PBEsol predicts that BiLi3O4 [Fmmm] (remark: doubtful: it relaxed to a cell whose proportions differ from the given one's by over 8%) has a median optical transition energy of 5.079 eV.

r2SCAN predicts that a thin film exposing the (0001) face of Al4Ir2Mn (ca. 13 Å thick, in the ordered crystal's own setting) has a magnetic moment of 0.5 μ_B/atom.

PBEsol predicts that N substituting for B (9-fold site) in Ba2Pd5B4 [C2/m] (1 in 12) has a density of states within about 0.4 eV of the Fermi energy of 0.284 states/eV per atom.

r²SCAN+D3(BJ) gives a neutral As vacancy (V_As) (site 2 of 2) in Hg2AsCl2 [C2/m] (calculated in a cell of 40 atoms) a largest on-site spin moment of 0.085 Bohr magnetons.

r2SCAN predicts that S on the O site (S_O) in La3O4At [P4/mmm] (1 out of 16) has a lattice parameter a of 4.211 Å, a c of 9.997 Å, a ⟨d⟩ from the doped site to its 4 NNs of 2.693 Å and a volume change per atom of 3.283 %.

HSE06 predicts that the (1 1 0) face of IrTaHf2 [P4/mmm] (4.6 Å thick film) has a calculated bandgap of 0.0 eV.

r2SCAN gives the (100) surface of EuHBr [P4/nmm] (10.1 Å film) an ionisation energy of 2.3 eV.

PBEsol predicts that neutral interstitial H (H_i) in Zn8Pd [I4/mmm] (27-atom host supercell, Zn-rich regime) has an energy of formation of 1.0 eV.

SevenNet-0 (machine-learned potential) gives Sr4Ni4Sn2SiGe5 [Cm] a cell volume per atom of 21 Å^3/atom.

MS-PBEl predicts that the (1 0 0) face of Mo4WTa [Cmmm] (4.5 Å thick film) (remark: doubtful: it includes the strain energy of another functional's geometry) has an E_surf of 3.0 J/m².

HSE06 gives Sn on the Ga site (Sn_Ga) (next to 8 Ga and 4 La) in Ga6ScLa [P4/mmm] (1 out of 24) a substitution energy E_sub of 0.1 eV.

r2SCAN gives Al6Cu3Mn [P3m1] a density of states within about 0.4 eV of the Fermi energy of 0.270 states/eV per atom, a spin polarization near the Fermi level of -23.34 % and a largest on-site spin moment of 2.511 Bohr magnetons.

PBEsol predicts that Mg substituting for Ge in A15 V3Ge [Pm-3n] (1 in 8) has a substitution energy E_sub of 3.5 eV.

WC predicts that Zn substituting for In in La3RhAg2In3 [P31m] (1 in 9) has a density of states within about 0.4 eV of the Fermi energy of 0.892 states/eV per atom.

r²SCAN+rVV10 predicts that Li substituting for Fe in rhombohedral BiFeO3 [R3c] (1 in 8) has a M_tot per cell of 3 Bohr magnetons and a largest on-site spin moment of 3.870 Bohr magnetons.

HSE06 gives the (11-20) face of Ti2CeO6 [P-31m] (10.1 Å thick film) an E_surf of 1.0 J/m².